First-principles data

| formula | space group | system | theory | remark | result |
|---|---|---|---|---|---|
| In2GaSn3 | C2/m | - | r²SCAN | - | imaginary part of the dielectric constant due to interband transitions at 3 eV 3.8; imaginary part of the dielectric constant due to interband transitions at 5 eV 3.4 |
| Cr2GaC | P63/mmc | - | r²SCAN | - | abs(CQ) for Ga 61.7 MHz; highest pure quadrupole resonance frequency of gallium 30.8 MHz; principal component of the electric field gradient at the carbon site 0.15 ×10²¹ V/m²; asymmetry parameter of the electric field gradient at C 0.00 |
| Ag2MgTiSe4 | I-4 | - | r²SCAN+rVV10 shifted to the HSE06 gap | - | RI at 589 nm (polarization ⊥ c) 3.13; n (E ∥ c, λ = 589 nm) 3.04 |
| CaPd4In8 | I4/mmm | - | r²SCAN | - | modulus of rigidity 36.5 GPa; modulus of elasticity 96.3 GPa; Poisson's ratio ν 0.32; ρ 8.64 g cm⁻³; bulk modulus of elasticity 88.8 GPa; universal anisotropy 0.13 |
| L12 LuPd3 | - | - | r²SCAN | metallic, and in good metals electrons carry most of the heat | B/G ratio 2.61; longitudinal sound velocity vL 4.27 km/s; shear-wave speed cs 2.15 km/s; vm 2.41 km/s; θD 281 K; minimum lattice contribution to the thermal conductivity 0.73 W/(m·K) |
| Ba2CoB6O12 | R-3 | - | r²SCAN+U | - | density-of-states mass of conduction electrons 21 mₑ; Nc at 300 K 2.4e+21 cm^-3; energy distance to the next-lowest conduction band with the same spin orientation 0.84 eV; E_CBM(opposite spin) − E_CBM 0.99 eV; effective mass of a hole (m*h) 13 mₑ; valence-band density-of-states effective mass 6.6 mₑ |
| ternary skutterudite Ge3Ir2S3 | R-3 | 193Ir Mössbauer spectrum | r²SCAN | - | site-averaged isomer shift δIS (rel. to Ir metal) -0.20 mm/s |
| Na2BaVSe4 | I-42m | - | r²SCAN+rVV10 | - | local magnetic moment on V 0.99 μB; local magnetic moment on Se -0.03 μB |
| Cr2RhPt | Pmm2 | - | r²SCAN | - | volume 14.0 A^3/atom |
| Rb2PaS3 | C2/m | - | r²SCAN+rVV10 | - | effective mass of electrons 7.40 mₑ |
| BaCuSnSb | Cmcm | 119Sn Mössbauer parameters | r²SCAN+rVV10 | - | Sn isomer shift relative to CaSnO3 or SnO2 2.11 mm/s; nuclear quadrupole splitting of Sn 1.52 mm/s; principal component of the electric field gradient at the tin site -18.3 ×10²¹ V/m²; asymmetry parameter of the electric field gradient at Sn 0.00 |
| Y2FePt9 | P4/mmm | - | r²SCAN | - | μ_0M_s 0.31 T; Fermi-level spin polarization -2 % |